Relaxed structures from a DFT study of these cases:
- MoCl5 adsorbed on a full inhibitor layer of phenol (bound by phenol → C6H5O* + ½ H2; 5.6 per nm²) on bare TiN(100)
- the reaction MoCl5 → MoCl4* + Cl* at a full inhibitor layer of phenol (bound by phenol → C6H5O* + ½ H2; 5.6 per nm²) on bare TiN(100)
- the reaction [C6H5O]* + MoCl5 → Cl* + [C6H5O]MoCl4 at a full inhibitor layer of phenol (bound by phenol → C6H5O* + ½ H2; 5.6 per nm²) on bare TiN(100)
- MoCl5 adsorbed on a full inhibitor layer of phenol (bound by phenol → C6H5O* + ½ H2; 5.6 per nm²), less one molecule per cell, on bare TiN(100)
- the reaction MoCl5 → MoCl4* + Cl* at a full inhibitor layer of phenol (bound by phenol → C6H5O* + ½ H2; 5.6 per nm²), less one molecule per cell, on bare TiN(100)
- the reaction [C6H5O]* + MoCl5 → Cl* + [C6H5O]MoCl4 at a full inhibitor layer of phenol (bound by phenol → C6H5O* + ½ H2; 5.6 per nm²), less one molecule per cell, on bare TiN(100)

They can include metastable forms and reference structures, such as a clean host or a free molecule. Learned potentials proposed many of the starting structures, and made any amorphous part.

A slab (C60Cl5H50MoN80O10Ti80, net moment 1.7 μB), relaxed in r2SCAN+rVV10 with the first 80 atoms held:
286
Lattice="13.3585 0 0 0 13.3585 0 0 0 30" pbc="T T F"
N 0 0 6
N 6.679 0 6
Ti 4.676 0.668 6
Ti 11.355 0.668 6
N 2.672 1.336 6
N 9.351 1.336 6
Ti 0.668 2.004 6
Ti 7.347 2.004 6
N 5.343 2.672 6
N 12.023 2.672 6
Ti 3.34 3.34 6
Ti 10.019 3.34 6
N 1.336 4.008 6
N 8.015 4.008 6
Ti 6.011 4.676 6
Ti 12.691 4.676 6
N 4.008 5.343 6
N 10.687 5.343 6
Ti 2.004 6.011 6
Ti 8.683 6.011 6
N 0 6.679 6
N 6.679 6.679 6
Ti 4.676 7.347 6
Ti 11.355 7.347 6
N 2.672 8.015 6
N 9.351 8.015 6
Ti 0.668 8.683 6
Ti 7.347 8.683 6
N 5.343 9.351 6
N 12.023 9.351 6
Ti 3.34 10.019 6
Ti 10.019 10.019 6
N 1.336 10.687 6
N 8.015 10.687 6
Ti 6.011 11.355 6
Ti 12.691 11.355 6
N 4.008 12.023 6
N 10.687 12.023 6
Ti 2.004 12.691 6
Ti 8.683 12.691 6
Ti 0 0 8.112
Ti 6.679 0 8.112
N 4.676 0.668 8.112
N 11.355 0.668 8.112
Ti 2.672 1.336 8.112
Ti 9.351 1.336 8.112
N 0.668 2.004 8.112
N 7.347 2.004 8.112
Ti 5.343 2.672 8.112
Ti 12.023 2.672 8.112
N 3.34 3.34 8.112
N 10.019 3.34 8.112
Ti 1.336 4.008 8.112
Ti 8.015 4.008 8.112
N 6.011 4.676 8.112
N 12.691 4.676 8.112
Ti 4.008 5.343 8.112
Ti 10.687 5.343 8.112
N 2.004 6.011 8.112
N 8.683 6.011 8.112
Ti 0 6.679 8.112
Ti 6.679 6.679 8.112
N 4.676 7.347 8.112
N 11.355 7.347 8.112
Ti 2.672 8.015 8.112
Ti 9.351 8.015 8.112
N 0.668 8.683 8.112
N 7.347 8.683 8.112
Ti 5.343 9.351 8.112
Ti 12.023 9.351 8.112
N 3.34 10.019 8.112
N 10.019 10.019 8.112
Ti 1.336 10.687 8.112
Ti 8.015 10.687 8.112
N 6.011 11.355 8.112
N 12.691 11.355 8.112
Ti 4.008 12.023 8.112
Ti 10.687 12.023 8.112
N 2.004 12.691 8.112
N 8.683 12.691 8.112
N 6.681 0.001 10.236
Ti 4.678 0.67 10.226
Ti 11.356 0.669 10.233
N 2.673 1.337 10.236
Ti 0.67 2.005 10.233
Ti 7.35 2.005 10.227
N 12.024 2.672 10.236
Ti 3.341 3.34 10.233
Ti 10.02 3.34 10.226
N 8.017 4.009 10.237
Ti 6.013 4.675 10.233
Ti 12.694 4.675 10.224
N 4.01 5.343 10.236
Ti 2.006 6.012 10.225
Ti 8.685 6.012 10.232
N 0.002 6.681 10.235
Ti 4.677 7.348 10.225
Ti 11.357 7.35 10.23
N 9.353 8.016 10.236
Ti 0.67 8.684 10.231
Ti 7.35 8.686 10.225
N 5.345 9.353 10.236
Ti 3.342 10.021 10.232
Ti 10.021 10.02 10.226
N 1.338 10.688 10.236
Ti 6.014 11.356 10.232
Ti 12.692 11.356 10.226
N 10.688 12.024 10.236
Ti 2.006 12.692 10.226
Ti 8.685 12.692 10.233
N 0.001 0.002 10.263
N 9.353 1.335 10.263
N 5.344 2.673 10.264
N 1.338 4.007 10.262
N 10.688 5.345 10.261
N 6.681 6.679 10.263
N 2.673 8.017 10.262
N 12.025 9.352 10.261
N 8.016 10.689 10.263
N 4.01 12.023 10.263
Ti 2.671 1.342 12.221
Ti 12.026 2.667 12.221
Ti 8.015 4.013 12.224
Ti 4.011 5.339 12.221
Ti 0.001 6.685 12.219
Ti 9.355 8.012 12.22
Ti 5.343 9.358 12.22
Ti 1.34 10.684 12.22
Ti 10.686 12.028 12.221
Ti 6.683 13.354 12.221
N 4.676 0.665 12.301
N 11.356 0.671 12.326
N 0.671 2.003 12.325
N 7.344 2.006 12.303
N 3.341 3.343 12.326
N 10.019 3.335 12.302
N 6.015 4.674 12.325
N 12.691 4.678 12.299
N 2.004 6.007 12.301
N 8.685 6.016 12.321
N 11.36 7.348 12.32
N 4.672 7.35 12.298
N 0.67 8.687 12.322
N 7.348 8.682 12.301
N 3.344 10.02 12.324
N 10.016 10.022 12.302
N 6.013 11.358 12.326
N 12.692 11.352 12.302
N 2.002 12.693 12.303
N 8.686 12.688 12.325
Ti 9.343 1.35 12.6
Ti 5.351 2.656 12.598
Ti 1.328 4.022 12.602
Ti 10.699 5.332 12.584
Ti 6.672 6.696 12.587
Ti 2.68 8.002 12.592
Ti 12.018 9.364 12.596
Ti 8.023 10.672 12.602
Ti 4.001 12.038 12.594
Ti 0.008 13.344 12.597
O 9.234 1.38 14.399
O 5.321 2.541 14.4
O 1.223 4.064 14.402
O 10.681 5.231 14.381
O 6.561 6.746 14.386
O 2.65 7.898 14.39
O 11.919 9.402 14.393
O 7.997 10.562 14.403
O 3.906 12.085 14.397
O 13.342 13.24 14.398
H 8.118 4.814 14.801
H 2.769 2.129 14.907
H 12.717 2.28 14.918
H 4.67 4.974 14.871
H 0.112 7.438 14.924
H 10.06 7.614 14.908
H 5.453 10.149 14.927
H 2.026 10.315 14.907
H 10.797 12.793 14.905
H 7.366 12.955 14.921
C 8.742 1.102 15.617
C 4.796 2.308 15.613
C 0.719 3.795 15.619
C 10.122 4.977 15.575
C 6.054 6.462 15.594
C 2.141 7.671 15.611
C 11.427 9.122 15.612
C 7.484 10.324 15.621
C 3.407 11.811 15.612
C 12.821 13.007 15.613
C 8.748 4.773 15.686
C 5.06 5.495 15.743
C 7.759 0.127 15.784
C 3.425 2.116 15.773
C 13.096 2.818 15.782
C 0.775 7.454 15.785
C 10.447 8.144 15.775
C 6.114 10.129 15.789
C 2.417 10.843 15.774
C 11.452 12.793 15.772
H 6.691 2.45 16.584
H 10.008 2.527 16.571
H 11.984 5.136 16.605
H 1.982 5.218 16.584
H 4.044 7.858 16.554
H 7.34 7.85 16.579
H 9.386 10.469 16.579
H 12.699 10.541 16.568
H 1.353 13.192 16.584
H 4.686 13.218 16.581
C 9.256 1.768 16.726
C 5.631 2.309 16.728
C 1.221 4.466 16.73
C 10.922 4.967 16.714
C 6.569 7.107 16.716
C 2.989 7.7 16.715
C 11.942 9.787 16.721
C 8.327 10.32 16.73
C 3.922 12.47 16.727
C 0.295 13.027 16.729
C 8.186 4.594 16.939
C 2.9 1.97 17.048
H 7.121 4.449 17.028
C 4.623 5.156 17.013
C 1.977 10.521 17.047
C 10.93 12.632 17.046
C 12.648 2.507 17.057
H 3.862 4.4 17.13
C 0.267 7.308 17.067
C 10.011 7.824 17.051
C 5.599 9.967 17.066
C 7.332 13.163 17.063
H 11.89 1.749 17.182
H 1.837 1.83 17.173
H 9.25 7.069 17.184
H 12.568 7.137 17.207
H 1.215 9.767 17.172
H 4.538 9.823 17.196
H 6.576 12.403 17.194
H 9.87 12.469 17.168
C 8.823 1.434 18.001
C 5.093 2.17 17.998
C 0.763 4.146 18
C 10.347 4.773 17.961
C 6.124 6.758 17.981
C 2.466 7.563 17.991
C 11.504 9.45 17.993
C 7.8 10.154 18.003
C 3.476 12.134 17.996
C 13.117 12.871 17.998
C 8.975 4.607 18.081
C 5.164 5.768 18.138
C 7.873 0.437 18.176
C 3.723 2.019 18.166
C 13.165 3.155 18.172
C 1.101 7.389 18.176
C 10.548 8.459 18.165
C 6.433 9.996 18.178
C 2.516 11.147 18.165
C 11.751 12.69 18.165
H 10.973 4.766 18.843
H 6.555 7.247 18.845
H 3.132 7.616 18.843
H 9.246 1.948 18.857
H 5.753 2.202 18.857
H 1.166 4.67 18.857
H 11.925 9.948 18.858
H 8.465 10.162 18.858
H 3.903 12.638 18.855
H 0.415 12.912 18.858
H 8.53 4.476 19.06
H 4.83 5.476 19.126
H 7.543 0.159 19.17
H 3.294 1.928 19.157
H 12.803 2.906 19.163
H 0.682 7.304 19.17
H 10.211 8.2 19.159
H 6.016 9.878 19.171
H 2.175 10.868 19.155
H 11.325 12.579 19.155
Cl 12.426 5.904 20.8
Cl 8.492 6.838 20.818
Cl 9.914 4.016 21.565
Mo 10.449 6.309 21.856
Cl 10.996 8.606 21.869
Cl 10.422 6.161 24.077

A slab (C60H50N80O10Ti80), relaxed in r2SCAN+rVV10 with the first 80 atoms held:
280
Lattice="13.3585 0 0 0 13.3585 0 0 0 27.5" pbc="T T F"
N 0 0 6
N 6.679 0 6
Ti 4.676 0.668 6
Ti 11.355 0.668 6
N 2.672 1.336 6
N 9.351 1.336 6
Ti 0.668 2.004 6
Ti 7.347 2.004 6
N 5.343 2.672 6
N 12.023 2.672 6
Ti 3.34 3.34 6
Ti 10.019 3.34 6
N 1.336 4.008 6
N 8.015 4.008 6
Ti 6.011 4.676 6
Ti 12.691 4.676 6
N 4.008 5.343 6
N 10.687 5.343 6
Ti 2.004 6.011 6
Ti 8.683 6.011 6
N 0 6.679 6
N 6.679 6.679 6
Ti 4.676 7.347 6
Ti 11.355 7.347 6
N 2.672 8.015 6
N 9.351 8.015 6
Ti 0.668 8.683 6
Ti 7.347 8.683 6
N 5.343 9.351 6
N 12.023 9.351 6
Ti 3.34 10.019 6
Ti 10.019 10.019 6
N 1.336 10.687 6
N 8.015 10.687 6
Ti 6.011 11.355 6
Ti 12.691 11.355 6
N 4.008 12.023 6
N 10.687 12.023 6
Ti 2.004 12.691 6
Ti 8.683 12.691 6
Ti 0 0 8.112
Ti 6.679 0 8.112
N 4.676 0.668 8.112
N 11.355 0.668 8.112
Ti 2.672 1.336 8.112
Ti 9.351 1.336 8.112
N 0.668 2.004 8.112
N 7.347 2.004 8.112
Ti 5.343 2.672 8.112
Ti 12.023 2.672 8.112
N 3.34 3.34 8.112
N 10.019 3.34 8.112
Ti 1.336 4.008 8.112
Ti 8.015 4.008 8.112
N 6.011 4.676 8.112
N 12.691 4.676 8.112
Ti 4.008 5.343 8.112
Ti 10.687 5.343 8.112
N 2.004 6.011 8.112
N 8.683 6.011 8.112
Ti 0 6.679 8.112
Ti 6.679 6.679 8.112
N 4.676 7.347 8.112
N 11.355 7.347 8.112
Ti 2.672 8.015 8.112
Ti 9.351 8.015 8.112
N 0.668 8.683 8.112
N 7.347 8.683 8.112
Ti 5.343 9.351 8.112
Ti 12.023 9.351 8.112
N 3.34 10.019 8.112
N 10.019 10.019 8.112
Ti 1.336 10.687 8.112
Ti 8.015 10.687 8.112
N 6.011 11.355 8.112
N 12.691 11.355 8.112
Ti 4.008 12.023 8.112
Ti 10.687 12.023 8.112
N 2.004 12.691 8.112
N 8.683 12.691 8.112
N 6.681 0 10.234
Ti 4.678 0.669 10.224
Ti 11.357 0.669 10.232
N 2.673 1.337 10.234
Ti 0.67 2.005 10.232
Ti 7.35 2.005 10.225
N 12.025 2.672 10.234
Ti 3.342 3.34 10.232
Ti 10.021 3.341 10.224
N 8.017 4.009 10.234
Ti 6.013 4.677 10.232
Ti 12.693 4.676 10.225
N 4.01 5.344 10.234
Ti 2.006 6.013 10.224
Ti 8.685 6.012 10.232
N 0.002 6.681 10.234
Ti 4.678 7.348 10.225
Ti 11.357 7.348 10.232
N 9.353 8.016 10.234
Ti 0.67 8.684 10.232
Ti 7.349 8.685 10.224
N 5.345 9.352 10.234
Ti 3.342 10.02 10.232
Ti 10.021 10.02 10.225
N 1.338 10.687 10.234
Ti 6.013 11.355 10.232
Ti 12.693 11.356 10.224
N 10.688 12.024 10.234
Ti 2.006 12.691 10.225
Ti 8.685 12.692 10.232
N 0.001 0.002 10.266
N 9.353 1.336 10.266
N 5.345 2.673 10.266
N 1.338 4.007 10.266
N 10.688 5.345 10.266
N 6.681 6.679 10.266
N 2.673 8.017 10.266
N 12.025 9.351 10.266
N 8.016 10.688 10.266
N 4.01 12.023 10.266
Ti 2.671 1.341 12.217
Ti 12.026 2.669 12.217
Ti 8.015 4.012 12.217
Ti 4.011 5.34 12.217
Ti 0 6.684 12.217
Ti 9.354 8.012 12.217
Ti 5.343 9.356 12.217
Ti 1.339 10.684 12.217
Ti 10.687 12.028 12.217
Ti 6.683 13.356 12.217
N 4.676 0.666 12.303
N 11.356 0.671 12.327
N 0.671 2.003 12.327
N 7.346 2.006 12.303
N 3.341 3.343 12.327
N 10.02 3.338 12.303
N 6.015 4.675 12.328
N 12.689 4.677 12.303
N 2.004 6.01 12.303
N 8.684 6.014 12.327
N 4.674 7.349 12.303
N 11.358 7.347 12.328
N 0.669 8.686 12.327
N 7.348 8.681 12.303
N 3.343 10.018 12.328
N 10.017 10.021 12.303
N 6.013 11.358 12.327
N 12.691 11.353 12.303
N 2.002 12.693 12.303
N 8.686 12.69 12.328
Ti 9.345 1.35 12.577
Ti 5.351 2.658 12.578
Ti 1.33 4.021 12.577
Ti 10.695 5.33 12.578
Ti 6.673 6.693 12.578
Ti 2.68 8.002 12.578
Ti 12.017 9.365 12.577
Ti 8.023 10.674 12.578
Ti 4.001 12.037 12.577
Ti 0.008 13.345 12.578
O 9.256 1.405 14.397
O 5.341 2.555 14.397
O 1.241 4.076 14.397
O 10.685 5.226 14.397
O 6.585 6.748 14.397
O 2.67 7.898 14.397
O 11.928 9.42 14.397
O 8.013 10.57 14.397
O 3.913 12.092 14.397
O 13.357 13.242 14.397
H 2.787 2.125 14.888
H 12.723 2.291 14.887
H 8.131 4.797 14.888
H 4.708 4.962 14.887
H 0.116 7.469 14.888
H 10.052 7.634 14.886
H 5.459 10.141 14.888
H 2.037 10.306 14.886
H 10.802 12.812 14.888
H 7.38 12.978 14.887
C 8.749 1.122 15.6
C 4.811 2.318 15.6
C 0.734 3.794 15.6
C 10.155 4.99 15.6
C 6.077 6.465 15.6
C 2.139 7.662 15.6
C 11.421 9.137 15.6
C 7.483 10.333 15.6
C 3.405 11.809 15.6
C 12.826 13.006 15.6
C 7.763 0.147 15.756
C 3.439 2.115 15.757
C 13.106 2.819 15.756
C 8.783 4.786 15.757
C 5.091 5.49 15.756
C 0.768 7.458 15.757
C 10.434 8.162 15.756
C 6.111 10.13 15.756
C 2.419 10.834 15.755
C 11.455 12.801 15.757
H 6.697 2.48 16.585
H 10.009 2.533 16.586
H 1.994 5.205 16.585
H 12.04 5.152 16.585
H 4.025 7.823 16.585
H 7.338 7.877 16.585
H 9.369 10.495 16.585
H 12.681 10.549 16.586
H 1.353 13.167 16.585
H 4.666 13.22 16.586
C 9.251 1.778 16.724
C 5.638 2.327 16.724
C 1.236 4.45 16.724
C 10.981 4.998 16.724
C 6.579 7.122 16.724
C 2.966 7.67 16.724
C 11.922 9.793 16.724
C 8.309 10.342 16.724
C 3.907 12.465 16.724
C 0.294 13.013 16.724
C 2.909 1.96 17.028
C 12.664 2.487 17.026
C 8.252 4.632 17.027
C 4.649 5.158 17.026
C 0.237 7.303 17.027
C 9.992 7.83 17.026
C 5.581 9.975 17.027
C 1.977 10.502 17.026
C 10.924 12.647 17.027
C 7.321 13.173 17.026
H 11.904 1.729 17.143
H 1.847 1.807 17.144
H 3.889 4.4 17.143
H 7.19 4.479 17.144
H 9.232 7.072 17.142
H 12.534 7.15 17.144
H 1.217 9.744 17.142
H 4.519 9.822 17.143
H 6.561 12.415 17.142
H 9.862 12.494 17.144
C 8.803 1.434 17.989
C 5.094 2.175 17.989
C 0.788 4.106 17.989
C 10.437 4.847 17.99
C 6.131 6.777 17.989
C 2.422 7.518 17.989
C 11.474 9.449 17.989
C 7.765 10.19 17.989
C 3.459 12.12 17.989
C 13.109 12.862 17.99
C 7.849 0.438 18.15
C 13.193 3.11 18.15
C 5.178 5.782 18.15
C 10.521 8.453 18.15
C 2.506 11.125 18.149
C 3.725 2.01 18.151
C 9.069 4.681 18.151
C 1.053 7.353 18.151
C 6.397 10.025 18.15
C 11.74 12.696 18.151
H 9.223 1.94 18.85
H 5.752 2.207 18.85
H 1.208 4.612 18.85
H 11.095 4.879 18.851
H 6.551 7.284 18.85
H 3.079 7.551 18.851
H 11.894 9.955 18.85
H 8.423 10.222 18.851
H 3.879 12.627 18.85
H 0.408 12.894 18.851
H 7.505 0.152 19.137
H 3.291 1.906 19.138
H 12.849 2.825 19.137
H 8.634 4.577 19.138
H 4.834 5.496 19.137
H 0.619 7.249 19.138
H 10.177 8.167 19.137
H 5.962 9.921 19.138
H 2.161 10.839 19.137
H 11.306 12.592 19.138

A slab (C54Cl5H45MoN80O9Ti80, net moment 1.7 μB), relaxed in r2SCAN+rVV10 with the first 80 atoms held:
274
Lattice="13.3585 0 0 0 13.3585 0 0 0 30" pbc="T T F"
N 0 0 6
N 6.679 0 6
Ti 4.676 0.668 6
Ti 11.355 0.668 6
N 2.672 1.336 6
N 9.351 1.336 6
Ti 0.668 2.004 6
Ti 7.347 2.004 6
N 5.343 2.672 6
N 12.023 2.672 6
Ti 3.34 3.34 6
Ti 10.019 3.34 6
N 1.336 4.008 6
N 8.015 4.008 6
Ti 6.011 4.676 6
Ti 12.691 4.676 6
N 4.008 5.343 6
N 10.687 5.343 6
Ti 2.004 6.011 6
Ti 8.683 6.011 6
N 0 6.679 6
N 6.679 6.679 6
Ti 4.676 7.347 6
Ti 11.355 7.347 6
N 2.672 8.015 6
N 9.351 8.015 6
Ti 0.668 8.683 6
Ti 7.347 8.683 6
N 5.343 9.351 6
N 12.023 9.351 6
Ti 3.34 10.019 6
Ti 10.019 10.019 6
N 1.336 10.687 6
N 8.015 10.687 6
Ti 6.011 11.355 6
Ti 12.691 11.355 6
N 4.008 12.023 6
N 10.687 12.023 6
Ti 2.004 12.691 6
Ti 8.683 12.691 6
Ti 0 0 8.112
Ti 6.679 0 8.112
N 4.676 0.668 8.112
N 11.355 0.668 8.112
Ti 2.672 1.336 8.112
Ti 9.351 1.336 8.112
N 0.668 2.004 8.112
N 7.347 2.004 8.112
Ti 5.343 2.672 8.112
Ti 12.023 2.672 8.112
N 3.34 3.34 8.112
N 10.019 3.34 8.112
Ti 1.336 4.008 8.112
Ti 8.015 4.008 8.112
N 6.011 4.676 8.112
N 12.691 4.676 8.112
Ti 4.008 5.343 8.112
Ti 10.687 5.343 8.112
N 2.004 6.011 8.112
N 8.683 6.011 8.112
Ti 0 6.679 8.112
Ti 6.679 6.679 8.112
N 4.676 7.347 8.112
N 11.355 7.347 8.112
Ti 2.672 8.015 8.112
Ti 9.351 8.015 8.112
N 0.668 8.683 8.112
N 7.347 8.683 8.112
Ti 5.343 9.351 8.112
Ti 12.023 9.351 8.112
N 3.34 10.019 8.112
N 10.019 10.019 8.112
Ti 1.336 10.687 8.112
Ti 8.015 10.687 8.112
N 6.011 11.355 8.112
N 12.691 11.355 8.112
Ti 4.008 12.023 8.112
Ti 10.687 12.023 8.112
N 2.004 12.691 8.112
N 8.683 12.691 8.112
N 6.678 -0.001 10.236
Ti 4.675 0.667 10.229
Ti 11.363 0.667 10.227
N 2.673 1.335 10.238
Ti 0.666 1.998 10.231
Ti 7.34 2.006 10.227
N 12.023 2.673 10.234
Ti 3.333 3.34 10.23
Ti 10.006 3.302 10.217
N 8.015 4.007 10.234
Ti 6.008 4.663 10.223
Ti 12.731 4.665 10.218
N 4.006 5.343 10.238
Ti 2.003 6.022 10.232
Ti 8.646 6.025 10.213
N -0.001 6.681 10.236
Ti 4.676 7.348 10.228
Ti 11.369 7.387 10.22
N 9.351 8.015 10.234
Ti 0.677 8.679 10.233
Ti 7.352 8.693 10.228
N 5.342 9.352 10.237
Ti 3.337 10.021 10.231
Ti 10.008 10.02 10.229
N 1.337 10.688 10.239
Ti 12.691 11.35 10.228
Ti 6.008 11.355 10.227
N 10.687 12.022 10.237
Ti 2.01 12.69 10.232
Ti 8.684 12.694 10.225
N 9.349 1.329 10.266
N 5.34 2.67 10.261
N 1.342 4.008 10.268
N 10.688 5.344 10.252
N 6.671 6.68 10.264
N 2.674 8.017 10.265
N 12.024 9.358 10.267
N 8.014 10.69 10.262
N 4.008 12.023 10.263
N 0.002 13.356 10.269
Ti 6.682 0.002 12.219
Ti 2.673 1.334 12.222
Ti 12.024 2.675 12.218
Ti 8.013 4.005 12.219
Ti 4.006 5.343 12.219
Ti 10.683 5.346 12.215
Ti 0.003 6.681 12.225
Ti 9.349 8.013 12.223
Ti 5.343 9.35 12.219
Ti 1.339 10.689 12.222
Ti 10.685 12.021 12.218
N 4.676 0.667 12.314
N 11.354 0.669 12.313
N 0.669 2.003 12.317
N 7.343 2.006 12.313
N 3.339 3.341 12.316
N 10.022 3.35 12.327
N 6.007 4.669 12.304
N 12.675 4.681 12.342
N 2.007 6.015 12.318
N 8.699 6.004 12.324
N 4.674 7.347 12.322
N 11.348 7.338 12.329
N 0.671 8.683 12.318
N 7.345 8.686 12.308
N 3.342 10.023 12.319
N 10.016 10.022 12.316
N 6.014 11.355 12.308
N 12.689 11.353 12.317
N 2.01 12.689 12.325
N 8.683 12.691 12.316
Ti 13.356 0.002 12.589
Ti 9.353 1.338 12.574
Ti 5.342 2.671 12.608
Ti 1.332 4.009 12.607
Ti 6.685 6.675 12.554
Ti 2.674 8.019 12.629
Ti 12.016 9.351 12.579
Ti 8.008 10.688 12.612
Ti 4.023 12.023 12.627
O 9.317 1.379 14.392
O 5.295 2.656 14.402
O 1.296 4.019 14.4
O 6.787 6.621 14.357
O 2.696 8.049 14.421
O 12.014 9.312 14.398
O 7.985 10.665 14.402
O 4.144 12.012 14.421
O 13.328 13.325 14.389
H 12.267 6.711 14.756
H 10.162 3.821 14.867
H 9.013 7.96 14.859
H 2.951 1.694 15.106
H 6.165 0.083 15.35
H 12.793 2.534 15.476
C 7.449 6.626 15.522
C 9.3 1.99 15.587
H 4.742 6.965 15.601
C 12.113 8.695 15.583
H 11.075 0.236 15.656
C 4.86 2.523 15.667
C 9.781 3.294 15.734
C 1.018 3.97 15.711
C 12.269 7.308 15.665
C 8.62 7.366 15.684
H 6.076 9.462 15.725
C 7.958 10.505 15.733
C 4.541 12.069 15.706
C 13.151 13.072 15.69
C 2.891 8.028 15.751
C 3.6 1.986 15.93
H 9.845 11.479 16.003
H 1.844 12.548 15.99
C 5.613 12.872 16.094
C 0 3.138 16.179
H 2.563 5.366 16.218
H 1.105 9.133 16.165
C 4.021 7.406 16.279
C 6.887 9.842 16.337
H 3.041 10.684 16.333
C 11.898 13.259 16.274
H 6.694 3.261 16.489
H 6.007 5.357 16.453
C 9.018 10.984 16.499
C 0.875 12.656 16.461
H 8.5 0.267 16.566
C 1.769 4.738 16.6
C 6.912 5.93 16.603
C 1.96 8.629 16.594
C 8.84 1.288 16.7
C 5.701 2.894 16.716
H 11.982 10.535 16.675
C 3.843 11.33 16.658
C 12.085 9.46 16.753
C 12.391 6.696 16.903
C 9.2 7.455 16.939
C 9.794 3.883 16.989
H 12.507 5.622 16.958
H 10.166 4.893 17.095
H 10.056 8.093 17.078
C 3.183 1.835 17.243
H 2.201 1.43 17.447
C 5.931 12.969 17.44
C 13.103 3.075 17.543
C 11.746 13.048 17.638
C 4.186 7.356 17.658
C 6.884 9.67 17.709
H 6.733 0.262 17.75
C 7.513 6.006 17.847
C 0.704 12.43 17.819
C 8.851 1.895 17.95
H 12.314 2.426 17.904
C 9 10.802 17.876
C 5.262 2.765 18.026
C 1.502 4.67 17.957
C 8.649 6.786 18.024
C 2.152 8.588 17.967
C 12.206 8.834 17.985
C 4.176 11.432 17.999
C 9.323 3.194 18.102
H 5.053 6.861 18.075
C 12.361 7.453 18.068
H 10.78 13.231 18.092
H 6.058 9.152 18.179
C 4.005 2.232 18.291
C 0.493 3.838 18.435
H 1.555 12.12 18.414
C 5.211 12.266 18.398
C 12.821 12.63 18.416
C 3.257 7.943 18.509
C 7.936 10.148 18.484
H 9.833 11.156 18.472
H 2.09 5.266 18.643
H 1.431 9.067 18.616
H 7.092 5.467 18.689
H 3.635 10.842 18.73
H 8.488 1.35 18.815
H 5.906 3.071 18.844
H 12.181 9.435 18.888
H 9.095 6.879 19.007
H 12.465 6.968 19.031
H 9.314 3.668 19.076
H 3.667 2.13 19.314
H 5.47 12.357 19.445
H 0.293 3.783 19.499
H 12.697 12.478 19.481
H 3.397 7.902 19.584
H 7.926 10.002 19.557
Cl 3.942 4.819 20.639
Cl 6.546 7.726 20.762
Cl 7.14 4.528 21.155
Mo 5.426 6.06 21.817
Cl 3.707 7.579 22.338
Cl 5.813 5.62 23.975
